DFT results

With PET-MAD-S 1.6 (machine-learned potential), we obtain for Al2N4SiZn (I-42m) an arithmetic mean of the Voigt and Reuss shear moduli of 128.6 GPa, a polycrystalline Young's modulus (Hill) of 316.9 GPa, an elastic stiffness constant C11 of 302.2 GPa, an elastic stiffness constant C12 of 140.4 GPa, an elastic stiffness constant C13 of 149.3 GPa and an elastic stiffness constant C33 of 289.8 GPa.